DFT results

rev-vdW-DF2 predicts that the step acac + O → CH3C(O)CC(CH3)O + OH with all species adsorbed on molybdenum (110) (acac: acetylacetonate) (remark: this method missed its lab check) has an ETS − EIS, with the reactants adsorbed separately as the initial state of 1.54 eV.
RPBE//rev-vdW-DF2 gives the reaction C2H4* + O* → CH2CH* + OH* on Ru(10-15) an ETS − EIS, with the reactants adsorbed separately as the initial state of 1.67 eV.